{"formula": "AlInP2(100) [zincblende (110)] grown on Ba4As2O(001)", "xc": "r2SCAN+rVV10", "work per unit area to separate the interface into two free surfaces [J/m^2]": 0.86, "minimum atom–atom distance between film and substrate [Å]": 2.56, "interface dipole [eV]": 1.95}
{"formula": "CuGaSe2(103) grown on CuInS2(103), lattice match 3", "xc": "r2SCAN+rVV10", "reversible work per unit area to separate the interface into two free surfaces [J/m^2]": 1.70, "d_min across the interface [Å]": 2.24, "interface dipole [eV]": -0.28}
{"formula": "Cr(110) deposited on TiSi(210)", "xc": "r2SCAN+rVV10", "remark": "this method failed its lab check", "reversible work per unit area to separate the interface into two free surfaces [J/m^2]": 4.09, "work of adhesion (capped at twice the metal surface energy) [J/m^2]": 4.09, "contact angle [°]": 72}
{"formula": "InTe(100) grown on LaOF(001)", "xc": "r2SCAN+rVV10", "remark": "this method failed a lab check: work of separation", "work per unit area to separate the interface into two free surfaces [J/m^2]": 0.58}
{"formula": "LiTa3O8(010) grown on Li2ZrF6(10-10)", "xc": "r2SCAN+rVV10", "work per unit area to separate the interface into two free surfaces [J/m^2]": 1.39, "minimum atom–atom distance between film and substrate [Å]": 1.92, "interface dipole [eV]": 1.44}
{"formula": "PbS(110) grown on Gd2Ti2O7(110)", "xc": "r2SCAN+rVV10", "work per unit area to separate the interface into two free surfaces [J/m^2]": 0.52, "minimum atom–atom distance between film and substrate [Å]": 2.39, "interface dipole [eV]": 0.49}
{"formula": "Os(0001) deposited on Ta2O5(110)", "xc": "r2SCAN+rVV10", "remark": "this method failed a lab check: a work of adhesion's change between two substrates", "reversible work per unit area to separate the interface into two free surfaces [J/m^2]": 1.43, "work of adhesion (capped at twice the metal surface energy) [J/m^2]": 1.43, "contact angle [°]": 128}
{"formula": "P4/mmm FeNi(100) on F-43m ZnTe(110)", "xc": "r2SCAN+rVV10", "remark": "this method failed a lab check: work of separation", "work per unit area to separate the interface into two free surfaces [J/m^2]": 2.20}
{"formula": "I-42d AgAlTe2(103) on I-42d CuInTe2(103), fit 2", "xc": "r2SCAN+rVV10", "reversible work per unit area to separate the interface into two free surfaces [J/m^2]": 1.25, "d_min across the interface [Å]": 2.58, "interface dipole [eV]": 0.42}
{"formula": "Pd20Te7(01-12) grown on HoAs(100)", "xc": "r2SCAN+rVV10", "work per unit area to separate the interface into two free surfaces [J/m^2]": 1.73, "minimum atom–atom distance between film and substrate [Å]": 2.44, "work function of Pd20Te7 minus that of HoAs [eV]": 0.68}
{"formula": "TiN(001) deposited on polar orthorhombic hafnia-structured HfO2(210)", "xc": "r2SCAN+rVV10", "remark": "this method failed a lab check: a work of adhesion's change between two substrates", "reversible work per unit area to separate the interface into two free surfaces [J/m^2]": 1.21, "work of adhesion (capped at twice the metal surface energy) [J/m^2]": 1.21, "contact angle [°]": 109}
{"formula": "Mn2Au(001) grown on SiGe(110)", "xc": "r2SCAN+rVV10", "remark": "this method failed a lab check: work of separation", "work per unit area to separate the interface into two free surfaces [J/m^2]": 2.80}
{"formula": "TiN(001) on Mg2SiO4(100) (olivine structure)", "xc": "r2SCAN+rVV10", "remark": "this method failed a lab check: a work of adhesion's change between two substrates", "reversible work per unit area to separate the interface into two free surfaces [J/m^2]": 1.32, "work of adhesion (capped at twice the metal surface energy) [J/m^2]": 1.32, "contact angle [°]": 105}
{"formula": "Fd-3m Ge(110) on I-42d CdSiAs2(110)", "xc": "r2SCAN+rVV10", "reversible work per unit area to separate the interface into two free surfaces [J/m^2]": 1.90, "d_min across the interface [Å]": 2.42, "interface dipole [eV]": 0.24}
{"formula": "V3Sb(100) grown on KO(110)", "xc": "r2SCAN+rVV10", "remark": "this method failed a lab check: work of separation", "work per unit area to separate the interface into two free surfaces [J/m^2]": 4.07}
{"formula": "Fm-3m ZrO2(111) on P-6m2 InSe(0001)", "xc": "r2SCAN+rVV10", "work per unit area to separate the interface into two free surfaces [J/m^2]": 0.26, "minimum atom–atom distance between film and substrate [Å]": 3.22, "interface dipole [eV]": 0.01}